First-principles data

(001) rock-salt AgCl surface (Fm-3m, no. 225), 21.8 Å thick film
functional: r2SCAN+rVV10
valence band maximum below the vacuum level: 5.7 eV
experiment: AgCl (Fm-3m): ionisation energy 6 eV (photoemission threshold)

(010) InAl3As4 surface (Cm, no. 8), 6.1 Å thick film
functional: r²SCAN
valence band maximum below the vacuum level: 5.6 eV

MgO, (10-10)-cut slab, ~12 Å thick, outermost Mg replaced by Zn
functional: WC
valence band maximum below the vacuum level: 5.8 eV

(001) cubic ScN surface, 6.7 Å thick film
functional: PBE
valence band maximum below the vacuum level: 3.5 eV

(110) TlPbI3 surface (Cmcm, no. 63), 17.5 Å thick film
functional: r2SCAN+rVV10
valence band maximum below the vacuum level: 6.2 eV

(11-20) CdHgBeTe3 surface (P3m1, no. 156), 4.5 Å thick film
functional: HSE06@PBE
valence band maximum below the vacuum level: 5.9 eV

Bi3SbSe3Te3, neutral selenium vacancy (next to 3 Bi) in a sheet, periodic cell with 20 atoms
functional: RPBE
valence band maximum below the vacuum level: 4.8 eV

(100) Si2CGe surface (Pmn21, no. 31), 8.4 Å thick film
functional: PBEsol
valence band maximum below the vacuum level: 4.9 eV

(11-20) WMoN2 surface (P3m1, no. 156), 5.8 Å thick film
functional: r²SCAN
valence band maximum below the vacuum level: 4.0 eV

(11-20) Al4P2AsSb surface (R3m, no. 160), 4.0 Å thick film
functional: HSEsol
valence band maximum below the vacuum level: 6.1 eV

(001) GeSiO4 surface (P21, no. 4), 21.1 Å thick film
functional: PBEsol
valence band maximum below the vacuum level: 8.1 eV

PbMgSe2 (R-3m), (11-20) surface, 8.1 Å film
functional: r²SCAN
valence band maximum below the vacuum level: 5.3 eV